compound  symmetry  system  theory  remark  result
LaNi2Sn  R-3m  -  r²SCAN  -  density of electronic states g(E) within roughly 0.2 eV on either side of the Fermi level 0.794 states/eV per atom; average electron speed at the Fermi level 3.783 10⁵ m/s; polarization-averaged intraband plasma energy 4.581 eV; ab-plane unscreened plasma frequency 5.066 eV; direction-averaged resistivity scaling figure of merit (ρ0λ) 11.76 10⁻¹⁶ Ω m²; product of resistivity and electron mean free path in the ab plane 9.697 10⁻¹⁶ Ω m²
Zr2AgAl  I4/mmm  on the lattice of Zr2ZnAl  TM  -  density of electronic states g(E) within roughly 0.2 eV on either side of the Fermi level 0.798 states/eV per atom; average electron speed at the Fermi level 4.100 10⁵ m/s
CrB-type HfAl  -  -  PBEsol  -  density of electronic states g(E) within roughly 0.2 eV on either side of the Fermi level 0.574 states/eV per atom; average electron speed at the Fermi level 4.683 10⁵ m/s; polarization-averaged intraband plasma energy 4.592 eV; direction-averaged resistivity scaling figure of merit (ρ0λ) 12.89 10⁻¹⁶ Ω m²
WC-type HfS  P-6m2  +2.4% biaxial strain in the (11-20) plane, other dimensions held  MS2  -  density of electronic states g(E) within roughly 0.2 eV on either side of the Fermi level 0.061 states/eV per atom; total energy per atom referenced to zero strain 21.43 meV atom⁻¹; average in-plane stress (tensile positive) 8.601 GPa
Y2NS  P63/mmc  -  r2SCAN-L  -  density of electronic states g(E) within roughly 0.2 eV on either side of the Fermi level 0.363 states/eV per atom
ZrNbAs2  P-6m2  -  PBEsol  -  density of electronic states g(E) within roughly 0.2 eV on either side of the Fermi level 0.535 states/eV per atom; Voigt–Reuss–Hill shear modulus 68.07 GPa; Hill-averaged Young's modulus 176.4 GPa; second-order elastic constant C11 193.9 GPa; second-order elastic constant C12 101.7 GPa; second-order elastic constant C13 124.5 GPa
Rh3AsP  I212121  (100) plane strained biaxially by +2.4%  PBEsol  -  density of electronic states g(E) within roughly 0.2 eV on either side of the Fermi level 0.507 states/eV per atom; total energy per atom referenced to zero strain 16.49 meV atom⁻¹; average in-plane stress (tensile positive) 7.429 GPa
RhAg4  I4/m  under uniaxial strain of +2.4% in the [001] direction  PBEsol  -  density of electronic states g(E) within roughly 0.2 eV on either side of the Fermi level 0.483 states/eV per atom; total energy per atom referenced to zero strain 2.324 meV atom⁻¹; axial stress under uniaxial loading (tensile positive) 2.045 GPa
SrYAl4  F-43m  (110) biaxial strain, ε∥ = +1%, ε⊥ = 0  HSE06  -  density of electronic states g(E) within roughly 0.2 eV on either side of the Fermi level 0.465 states/eV per atom; total energy per atom referenced to zero strain 2.139 meV atom⁻¹; average in-plane stress (tensile positive) 1.566 GPa
TlInS  Cmcm  -  LDA  -  density of electronic states g(E) within roughly 0.2 eV on either side of the Fermi level 0.163 states/eV per atom
C40 VSi2  P6222  +2.25% shear strain between [11-20] and [1-100]  PBEsol  -  density of electronic states g(E) within roughly 0.2 eV on either side of the Fermi level 0.586 states/eV per atom; total energy per atom referenced to zero strain 3.302 meV atom⁻¹; shearing stress 3.769 GPa
Sc2Al3  P4/m  -  r²SCAN  -  density of electronic states g(E) within roughly 0.2 eV on either side of the Fermi level 0.566 states/eV per atom
YV2Ge2  I4/mmm  -  HSE06  -  density of electronic states g(E) within roughly 0.2 eV on either side of the Fermi level 0.237 states/eV per atom; Voigt–Reuss–Hill shear modulus 72.51 GPa; Hill-averaged Young's modulus 184.5 GPa; second-order elastic constant C11 182.2 GPa; second-order elastic constant C12 131.1 GPa; second-order elastic constant C13 79.16 GPa
moncheite (platinum ditelluride)  -  +0.75% shear, axes [1-100] and [11-20]  LDA (VWN)  -  density of electronic states g(E) within roughly 0.2 eV on either side of the Fermi level 0.421 states/eV per atom; average electron speed at the Fermi level 5.137 10⁵ m/s
CaPt3B  P-6m2  -  LDA (VWN)  -  density of electronic states g(E) within roughly 0.2 eV on either side of the Fermi level 0.150 states/eV per atom
Na2InBi  Cmcm  -  HISS  doubtful  density of electronic states g(E) within roughly 0.2 eV on either side of the Fermi level 0.410 states/eV per atom